Calculations on polar orthorhombic (Pca21) ZrO2 with Y on 3.12% of the cation sites and Ta on 3.12% of the cation sites (stress-free, one quasi-random Zr30YTaO64 cell, single domain, axis 1 the long one and 3 along the polarization as counted from fluorite) with GGA-PBEsol (remark: not checked against measurements) yield an elastic constant C11 of 359 GPa, an elastic constant C22 of 372 GPa, an elastic constant C33 of 359 GPa, an elastic constant C23 of 125 GPa, an elastic constant C13 of 110 GPa and an elastic constant C12 of 143 GPa.
Calculations on wurtzite AlN with C on 2.08% of the anion sites and O on 2.08% of the anion sites (stress-free, Al48CN46O cell, single domain) with DFT-LDA (remark: not checked against measurements) yield an elastic constant C11 of 393 GPa, an elastic constant C12 of 145 GPa, an elastic constant C13 of 109 GPa, an elastic constant C33 of 346 GPa and an elastic constant C44 of 115 GPa.
Calculations on Pca2₁ HfO2 with Gd on 6.25% and Ta on 6.25% of the cation sites (stress-free, one quasi-random Hf28Gd2Ta2O64 cell, single domain, axis 1 the long one and 3 along the polarization as counted from fluorite) with r2SCAN+rVV10 (remark: not checked against measurements) yield an elastic constant C11 of 392 GPa, an elastic constant C22 of 407 GPa, an elastic constant C33 of 391 GPa, an elastic constant C23 of 133 GPa, an elastic constant C13 of 117 GPa and an elastic constant C12 of 154 GPa.
With GGA-PBEsol, we obtain for Mg-substituted polar orthorhombic Hf0.5Zr0.5O2 with Mg on 3.12% of cation sites and 1.56% of the O sites vacant to compensate it (stress-free, one quasi-random Zr16Hf15MgO63 cell, single domain, axis 1 the long one and 3 along the polarization as counted from fluorite) (remark: not checked against measurements) an elastic constant C11 of 359 GPa, an elastic constant C22 of 374 GPa, an elastic constant C33 of 374 GPa, an elastic constant C23 of 126 GPa, an elastic constant C13 of 112 GPa and an elastic constant C12 of 142 GPa.
With r²SCAN, we obtain for (Ca, Ti)-codoped w-AlN with Ca on 16.7% and Ti on 16.7% of cation sites ((0001) film at -3% biaxial strain, one quasi-random Al32Ca8Ti8N48 cell, single domain) (remark: not checked against measurements) an elastic constant C11 of 313 GPa, an elastic constant C12 of 153 GPa, an elastic constant C13 of 121 GPa, an elastic constant C33 of 303 GPa and an elastic constant C44 of 69 GPa.
With r2SCAN+rVV10, we obtain for Al-substituted polar orthorhombic HfO2 with Al on 6.25% of cation sites and 1.56% of the O sites vacant to compensate it ((001) film at 0% biaxial strain, one quasi-random Hf30Al2O63 cell, single domain, axis 1 the long one and 3 along the polarization as counted from fluorite) (remark: not checked against measurements) an elastic constant C11 of 339 GPa, an elastic constant C22 of 399 GPa, an elastic constant C33 of 408 GPa, an elastic constant C23 of 133 GPa, an elastic constant C13 of 99 GPa and an elastic constant C12 of 131 GPa.
With HSE, we obtain for (Zn, Mo)-codoped w-AlN with Zn on 37.5% and Mo on 12.5% of cation sites (stress-free, one quasi-random Al24Zn18Mo6N48 cell, single domain) (remark: not checked against measurements; the gap is narrow, which makes responses unsure; only r2SCAN+rVV10 found the lowest electronic state; an electronic state is unsure) an elastic constant C11 of 274 GPa, an elastic constant C12 of 115 GPa, an elastic constant C13 of 88 GPa, an elastic constant C33 of 219 GPa and an elastic constant C44 of 75 GPa.
Calculations on wurtzite Al0.67Sc0.33N doped with 8.33% La on the cation sites ((0001) film at +1% biaxial strain, one quasi-random Al28Sc16La4N48 cell, single domain) with GGA-PBEsol (remark: not checked against measurements) yield an elastic constant C11 of 236 GPa, an elastic constant C12 of 131 GPa, an elastic constant C13 of 120 GPa, an elastic constant C33 of 177 GPa and an elastic constant C44 of 83 GPa.
With r2SCAN+rVV10, we obtain for wurtzite ZnO with Mg on 50% of the cation sites ((0001) film at -3% biaxial strain, one quasi-random Zn24Mg24O48 cell, single domain) (remark: not checked against measurements) an elastic constant C11 of 219 GPa, an elastic constant C12 of 133 GPa, an elastic constant C13 of 113 GPa, an elastic constant C33 of 254 GPa and an elastic constant C44 of 35 GPa.
Calculations on o-HfO2 (Pca2₁, polar) with 1.56% of O sites vacant and uncompensated (stress-free, Hf32O63 cell, single domain, axis 1 the long one and 3 along the polarization as counted from fluorite) with r²SCAN (remark: not checked against measurements) yield an elastic constant C11 of 388 GPa, an elastic constant C22 of 410 GPa, an elastic constant C33 of 397 GPa, an elastic constant C23 of 131 GPa, an elastic constant C13 of 112 GPa and an elastic constant C12 of 149 GPa.
Calculations on wz-AlN containing Mg and Hf at overall cation-site fractions of 12.5% and 12.5%, with the dopants filling consecutive (0001) cation layers in turn (stress-free, Al36Mg6Hf6N48 cell, single domain) with GGA-PBEsol (remark: not checked against measurements) yield an elastic constant C11 of 315 GPa, an elastic constant C12 of 119 GPa, an elastic constant C13 of 111 GPa, an elastic constant C33 of 295 GPa and an elastic constant C44 of 74 GPa.
With GGA-PBEsol, we obtain for wurtzite ZnO with Be on 25% of the cation sites ((0001) film at -2% biaxial strain, one quasi-random Zn36Be12O48 cell, single domain) (remark: not checked against measurements; linear only in small strains) an elastic constant C11 of 245 GPa, an elastic constant C12 of 138 GPa, an elastic constant C13 of 116 GPa, an elastic constant C33 of 271 GPa and an elastic constant C44 of 46 GPa.
With DFT-LDA, we obtain for Sc-substituted polar orthorhombic Hf0.5Zr0.5O2 with Sc on 6.25% of cation sites and 1.56% of the O sites vacant to compensate it ((111) film at -2% biaxial strain, one quasi-random Hf15Zr15Sc2O63 cell, single domain, axis 1 the long one and 3 along the polarization as counted from fluorite) (remark: not checked against measurements) an elastic constant C11 of 433 GPa, an elastic constant C22 of 410 GPa, an elastic constant C33 of 395 GPa, an elastic constant C23 of 147 GPa, an elastic constant C13 of 155 GPa and an elastic constant C12 of 196 GPa.
Calculations on (Zn, Si)-codoped w-AlN with Zn on 16.7% and Si on 16.7% of cation sites ((0001) film at +3% biaxial strain, one quasi-random Al32Zn8Si8N48 cell, single domain) with GGA-PBEsol (remark: not checked against measurements) yield an elastic constant C11 of 308 GPa, an elastic constant C12 of 91 GPa, an elastic constant C13 of 100 GPa, an elastic constant C33 of 285 GPa and an elastic constant C44 of 108 GPa.
Calculations on Nd-substituted polar orthorhombic HfO2 with Nd on 6.25% of cation sites and 1.56% of the O sites vacant to compensate it ((111) film at -2% biaxial strain, one quasi-random Hf30Nd2O63 cell, single domain, axis 1 the long one and 3 along the polarization as counted from fluorite) with DFT-LDA (remark: not checked against measurements) yield an elastic constant C11 of 429 GPa, an elastic constant C22 of 409 GPa, an elastic constant C33 of 398 GPa, an elastic constant C23 of 146 GPa, an elastic constant C13 of 152 GPa and an elastic constant C12 of 185 GPa.
With GGA-PBEsol, we obtain for Ti-doped wurtzite Zn0.67Mg0.33O with Ti on 2.08% of cation sites and charge-compensating vacancies on 2.08% of cation sites (stress-free, one quasi-random Zn30Mg16TiO48 cell, single domain) (remark: not checked against measurements) an elastic constant C11 of 186 GPa, an elastic constant C12 of 109 GPa, an elastic constant C13 of 94 GPa, an elastic constant C33 of 162 GPa and an elastic constant C44 of 39 GPa.
With DFT-LDA, we obtain for (Be, Hf)-codoped w-AlN with Be on 12.5% and Hf on 12.5% of cation sites (stress-free, one quasi-random Al36Be6Hf6N48 cell, single domain) (remark: not checked against measurements) an elastic constant C11 of 342 GPa, an elastic constant C12 of 150 GPa, an elastic constant C13 of 133 GPa, an elastic constant C33 of 274 GPa and an elastic constant C44 of 108 GPa.
With r2SCAN+rVV10, we obtain for wurtzite Al0.83Sc0.17N doped with 16.7% Lu on the cation sites (stress-free, one quasi-random Al32Sc8Lu8N48 cell, single domain) (remark: not checked against measurements) an elastic constant C11 of 294 GPa, an elastic constant C12 of 146 GPa, an elastic constant C13 of 130 GPa, an elastic constant C33 of 223 GPa and an elastic constant C44 of 96 GPa.
Calculations on wurtzite AlN with Zn on 8.33% of the cation sites and Hf on 8.33% of the cation sites ((0001) film at +2% biaxial strain, one quasi-random Al40Zn4Hf4N48 cell, single domain) with GGA-PBEsol (remark: not checked against measurements) yield an elastic constant C11 of 312 GPa, an elastic constant C12 of 117 GPa, an elastic constant C13 of 113 GPa, an elastic constant C33 of 243 GPa and an elastic constant C44 of 106 GPa.
With r2SCAN+rVV10, we obtain for (In, Y)-codoped w-AlN with In on 8.33% and Y on 8.33% of cation sites (stress-free, one quasi-random Al40In4Y4N48 cell, single domain) (remark: not checked against measurements) an elastic constant C11 of 340 GPa, an elastic constant C12 of 139 GPa, an elastic constant C13 of 112 GPa, an elastic constant C33 of 326 GPa and an elastic constant C44 of 98 GPa.
With DFT-LDA, we obtain for wurtzite AlN with Ti on 4.17% of the cation sites and C on 4.17% of the anion sites (stress-free, one quasi-random Al46Ti2C2N46 cell, single domain) (remark: not checked against measurements) an elastic constant C11 of 385 GPa, an elastic constant C12 of 147 GPa, an elastic constant C13 of 116 GPa, an elastic constant C33 of 348 GPa and an elastic constant C44 of 113 GPa.
With r2SCAN+rVV10, we obtain for wurtzite AlN doped with 25% La on the cation sites (stress-free, one quasi-random Al36La12N48 cell, single domain) (remark: not checked against measurements) an elastic constant C11 of 250 GPa, an elastic constant C12 of 119 GPa, an elastic constant C13 of 100 GPa, an elastic constant C33 of 276 GPa and an elastic constant C44 of 67 GPa.
Calculations on wurtzite AlN doped with 25% Nd on the cation sites (stress-free, one quasi-random Al36Nd12N48 cell, single domain) with HSE (remark: not checked against measurements) yield an elastic constant C11 of 262 GPa, an elastic constant C12 of 119 GPa, an elastic constant C13 of 106 GPa, an elastic constant C33 of 272 GPa and an elastic constant C44 of 73 GPa.
Calculations on (Zn, Ge)-codoped w-AlN with Zn on 16.7% and Ge on 16.7% of cation sites (stress-free, one quasi-random Al32Zn8Ge8N48 cell, single domain) with HSE (remark: not checked against measurements) yield an elastic constant C11 of 371 GPa, an elastic constant C12 of 132 GPa, an elastic constant C13 of 102 GPa, an elastic constant C33 of 376 GPa and an elastic constant C44 of 106 GPa.
Calculations on Mg-substituted polar orthorhombic Hf0.5Zr0.5O2 with Mg on 6.25% of cation sites and 3.12% of the O sites vacant to compensate it ((001) film at -2% biaxial strain, one quasi-random Hf15Zr15Mg2O62 cell, single domain, axis 1 the long one and 3 along the polarization as counted from fluorite) with GGA-PBEsol (remark: not checked against measurements) yield an elastic constant C11 of 372 GPa, an elastic constant C22 of 386 GPa, an elastic constant C33 of 404 GPa, an elastic constant C23 of 149 GPa, an elastic constant C13 of 117 GPa and an elastic constant C12 of 181 GPa.
With r²SCAN, we obtain for wurtzite GaN doped with 8.33% B on the cation sites ((0001) film at +3% biaxial strain, one quasi-random Ga44B4N48 cell, single domain) (remark: not checked against measurements) an elastic constant C11 of 318 GPa, an elastic constant C12 of 89 GPa, an elastic constant C13 of 88 GPa, an elastic constant C33 of 359 GPa and an elastic constant C44 of 105 GPa.
Calculations on Er-substituted polar orthorhombic HfO2 with Er on 6.25% of cation sites and 1.56% of the O sites vacant to compensate it ((001) film at 0% biaxial strain, one quasi-random Hf30Er2O63 cell, single domain, axis 1 the long one and 3 along the polarization as counted from fluorite) with r2SCAN+rVV10 (remark: not checked against measurements) yield an elastic constant C11 of 391 GPa, an elastic constant C22 of 399 GPa, an elastic constant C33 of 394 GPa, an elastic constant C23 of 131 GPa, an elastic constant C13 of 120 GPa and an elastic constant C12 of 154 GPa.
Calculations on Nd-substituted polar orthorhombic HfO2 with Nd on 12.5% of cation sites and 3.12% of the O sites vacant to compensate it (stress-free, one quasi-random Hf28Nd4O62 cell, single domain, axis 1 the long one and 3 along the polarization as counted from fluorite) with GGA-PBEsol (remark: not checked against measurements; the polar phase is strongly distorted) yield an elastic constant C11 of 302 GPa, an elastic constant C22 of 387 GPa, an elastic constant C33 of 374 GPa, an elastic constant C23 of 134 GPa, an elastic constant C13 of 93 GPa and an elastic constant C12 of 126 GPa.
Calculations on Pca2₁ ZrO2 with Y on 12.5% and Nb on 12.5% of the cation sites (stress-free, one quasi-random Zr24Y4Nb4O64 cell, single domain, axis 1 the long one and 3 along the polarization as counted from fluorite) with HSE (remark: not checked against measurements) yield an elastic constant C11 of 240 GPa, an elastic constant C22 of 358 GPa, an elastic constant C33 of 357 GPa, an elastic constant C23 of 108 GPa, an elastic constant C13 of 55 GPa and an elastic constant C12 of 80 GPa.
Calculations on orthorhombic Pca2₁ Hf0.5Zr0.5O2 ((001) film at -2% biaxial strain, one quasi-random Hf16Zr16O64 cell, single domain, axis 1 the long one and 3 along the polarization as counted from fluorite) with r²SCAN (remark: not checked against measurements) yield an elastic constant C11 of 455 GPa, an elastic constant C22 of 414 GPa, an elastic constant C33 of 426 GPa, an elastic constant C23 of 152 GPa, an elastic constant C13 of 138 GPa and an elastic constant C12 of 197 GPa.
With r2SCAN+rVV10, we obtain for polar orthorhombic (Pca21) ZrO2 with Tb on 6.25% of the cation sites and compensating vacancies on 1.56% of the O sites (stress-free, one quasi-random Zr30Tb2O63 cell, single domain, axis 1 the long one and 3 along the polarization as counted from fluorite) (remark: not checked against measurements) an elastic constant C11 of 356 GPa, an elastic constant C22 of 379 GPa, an elastic constant C33 of 381 GPa, an elastic constant C23 of 132 GPa, an elastic constant C13 of 117 GPa and an elastic constant C12 of 148 GPa.
Calculations on Gd-substituted polar orthorhombic Hf0.5Zr0.5O2 with Gd on 6.25% of cation sites and 1.56% of the O sites vacant to compensate it ((001) film at +1% biaxial strain, one quasi-random Hf15Zr15Gd2O63 cell, single domain, axis 1 the long one and 3 along the polarization as counted from fluorite) with GGA-PBEsol (remark: not checked against measurements) yield an elastic constant C11 of 313 GPa, an elastic constant C22 of 357 GPa, an elastic constant C33 of 346 GPa, an elastic constant C23 of 115 GPa, an elastic constant C13 of 99 GPa and an elastic constant C12 of 117 GPa.